Computed values

Task: estimate the r2SCAN+rVV10 result for a surface Si atom (bonded to 4 O, and to N of the adsorbate; 1.4 Å below the adsorbate-free surface's top heavy atom) beside intact adsorbed SiH3(NiPr2) on dried amorphous SiO$_{2}$ surface with strained, exposed Si and a free OH density of 1.4 nm⁻² (coverage = 0.69/nm2) (remark: one small patch, and a learned potential made the glass; the surface is metastable, as it has a lower form; at best metastable, as a reacted form is lower).
Answer: shortest Si–O bond length 1.70 Å, distance from Si to its farthest bonded O neighbor 1.75 Å and length of the Si-N bond to the adsorbed species 1.98 Å